First-principles data

adatom of H on free-standing monolayer MoS2 (2H) under 2% biaxial compression by rev-vdW-DF2 (remark: not checked against measurements) → binding energy of the free neutral atom to the sheet (positive if bound) 0.76 eV